DFT results

1. CaRh5As2 in Immm: r²SCAN interband contribution to ε_2 at 0.5 eV 61, interband contribution to ε_2 at 0.75 eV 50, interband contribution to ε_2 at 1 eV 44, interband contribution to ε_2 at 1.25 eV 31, interband contribution to ε_2 at 1.5 eV 29, interband contribution to ε_2 at 2 eV 20